Calculated properties

amorphous ternary oxide containing indium and zinc in a mole ratio of 1 to 2, O atom (bonded to 2 In and 2 Zn at 1.97 to 2.20 Å), quenched sample no. 3, free of defects by r2SCAN with semicore states (remark: such values missed their lab check; a learned potential made the glass) → C_Q(¹⁷O) 1.63 MHz